DFT results

tetragonal Pt₂Si(101) on top of rhombohedral AlF₃(01-12) by r2SCAN+rVV10 with HSE06 band edges (remark: this method failed a lab check: a barrier's change between two metals on one substrate) → Ec − EF at the interface 2.34 eV, EF − Ev at the interface 8.41 eV